{"compound": "monoclinic PbCu12Zn5Ge6Se24", "space_group": "C2, #5", "method": "HSE06 hybrid DFT", "net spin moment [μ_B/atom]": 0.0}
{"compound": "monoclinic Hf4SbO6(AsO4)3", "space_group": "Cm, #8", "method": "HSE06 hybrid DFT", "calculated band gap Eg [eV]": 5.2}
{"compound": "Cs2NiTe3", "space_group": "P21/m", "method": "r²SCAN+rVV10", "formation energy per atom [eV atom⁻¹]": -0.8}
{"compound": "Cu2Ge2WSe4S4", "space_group": "P-42m", "method": "r2SCAN meta-GGA", "shear modulus [GPa]": 14, "elastic modulus (E) [GPa]": 35}
{"compound": "monoclinic LiGdCu8Mg2Si4Te4Se12", "space_group": "Pm, #6", "method": "r2SCAN meta-GGA", "volume per atom [Å³ per atom]": 23}
{"compound": "Cd27Be6Ga2S35", "space_group": "P1", "system": "(101) surface", "method": "r2SCAN meta-GGA", "surface energy per unit area [J/m2]": 0.6}
{"compound": "Ti4Os5Ge", "space_group": "C2/m", "system": "(31-2) surface", "method": "r2SCAN meta-GGA", "E_vac − EF [eV]": 4.7}
{"compound": "Na2LiNbO4", "space_group": "P2/c", "system": "(010) surface", "method": "r2SCAN meta-GGA", "E_vac − E_VBM [eV]": 5.5}